First-principles data

| Compound | System | Method | Remark | σ_peak (O K-edge absorption, 1st of 4 peaks) [Mb] | O K-edge XAS intensity at the top of peak 2 of 4 (as a cross section) [Mb] | σ_abs at the 3rd of 4 O K-edge peaks [Mb] | Cross section at the 4th of 4 maxima in the O K-edge XANES [Mb] |
|---|---|---|---|---|---|---|---|
| a-InGaZnO4 at a low density of 5.24 g/cm³ | O atom (neighbours Ga at 1.82 Å (which has 4 O), Zn at 1.88 Å (4 O), In at 2.16 Å (5 O)), defect-free, quenched sample 7, 1 eV broadening, energy scale calibrated to ZnO's measured peak | LAK with a full core hole on r²SCAN geometries | not checked against measurements; a learned potential made the glass | 1.21 | 0.53 | 0.81 | 0.40 |